Computed values

Compound, Symmetry, Case, Method, Remark, Result
bare (111)-oriented rhodium surface, -, "ordered monolayer of the thiol C12H23F3S (R-SH → RS* + ½ H2, R = 12,12,12-trifluorododecyl), areal density 4.02 nm⁻², 1-molecule supercell", optB88-vdW on rev-vdW-DF2 geometries, this kind of calculation missed its lab check; such changes were mostly too negative; noisy by about 0.05 eV, change in work function on coating -0.37 eV
gas-phase abstraction Rh(C2H4)2(acac) + NH2 → Rh(CH3C(O)CHC(CH2)O)(C2H4)2 + NH3, -, acac: acetylacetonate, PBE0-D3(BJ)//ωB97X-D3(BJ), the same calculation in ωB97M-V missed its lab check on transition metals' reaction enthalpies, reaction enthalpy at 298 K -55.3 kJ/mol
alpha-Al2O3, R-3c, "Ge on Al's site next to Hf on Al's site, charge +1, spin 1/2, about C3 symmetry", r²SCAN on HSE06 geometries, this charge is never the stable one, net spin on all the Al atoms 0.02 electrons; net spin on all the Ge atoms 0.40 electrons; net spin on all the Hf atoms 0.02 electrons; net spin on all the O atoms 0.56 electrons
amorphous In-Ga oxide (In:Ga = 1:5), -, "Ga atom (bonded to 4 O; 3.79 Å from the defect) at interstitial H (charge -1; as a hydroxyl; nearest metals Ga at 2.3 Å, Ga at 2.6 Å, In at 2.7 Å, Ga at 2.8 Å and Ga at 3.1 Å)", LAK on r²SCAN geometries, "such values missed their lab check; a learned potential made the glass; metals trap two of the electrons, and in HSE06 such forms are almost never as stable as charge +1", quadrupole coupling C_Q of ⁷¹Ga 15.1 MHz
glassy Hf2Si2O5N2, -, "reaction Si-O + HBr → Si-Br + H-O of one molecule with one Si-O bond, in the product state for a representative 1.59 Å Si–O bond, attacked Si coordinated by 4 O, leaving O by 1 Si and 1 Hf at 129° to the bond", r²SCAN+rVV10, a learned potential made the glass; other bonds change too; the molecule splits at another bond first; the attacked bond doesn't fully break, Bader charge of the attacked Si 3.22 e; Bader charge of the leaving O -1.45 e; Bader charge of the molecule's Br -0.62 e; Bader charge of the transferred H 0.65 e
reaction Pt(CH3)3(Cp)* + O* → Pt(cyclo[CCHCHCHCH])(CH3)3* + OH* on Pt(111), -, -, harmonic transition-state theory on optB88-vdW//rev-vdW-DF2, "the same calculation in rev-vdW-DF2 missed its lab check on barriers; an adsorbate's ring lies on the surface, and has nearly left its metal; a pose with a barely broken bond is lower", "log10 of the backward rate constant in s⁻¹ (300 °C, per site at unit coverages) -5.5"
amorphous ternary oxide containing indium and gallium in a mole ratio of 1 to 2, -, "O atom (bonded to 2 In and 1 Ga; 1.64 Å from the defect) at an O vacancy holding two H (charge +2; as one H on metal and a hydroxyl; the missing O was bonded to 1 In and 2 Ga; nearest metals Ga at 1.9 Å, In at 2.2 Å, Ga at 2.5 Å, Ga at 2.8 Å and Ga at 3.6 Å)", DFT (r2SCAN), "not checked against measurements; a learned potential made the glass; without the cell's charged background, about 0.2 eV higher per unit of positive charge; with the core hole its sign may differ", initial-state O 1s binding-energy shift (relative to its element's mean in the defect-free film) -0.23 eV; initial-state O 1s binding-energy shift (relative to the same atom without the defect) 0.45 eV
antiferroelectric PbZrO3, -, Li at an interstitial site (Li_i), DFT (r2SCAN), -, "distance from the Li atom to its nearest neighbour, O (charge +1) 2.02 Å"